Calculated properties

CrSbI6 (C2) was studied in r²SCAN+U+rVV10, where its V/N equals 38 Å³/atom.

Within DFT (r2SCAN), Pd2CuAl (I4/mmm) is found to have a V/N of 14 Å³/atom.

Within r²SCAN+U, monoclinic Ag2FeO4Zn (P2/m) is found to have a V/N of 12 Å³/atom.

tetragonal Pd3Pt12W (P4/mmm) was studied in DFT (r2SCAN), where its V/N equals 15 Å³/atom.

WMoRhPt (Pmmm) was studied in DFT (r2SCAN), where its V/N equals 15 Å³/atom.

Mg8Pd2Ga (Cm) was studied in DFT (r2SCAN), where its V/N equals 19 Å³/atom.

monoclinic C12H10HgSe2 (P21/c) was studied in r²SCAN+rVV10, where its V/N equals 11 Å³/atom.

PtAu (Cmmm) was studied in DFT (r2SCAN), where its V/N equals 16 Å³/atom.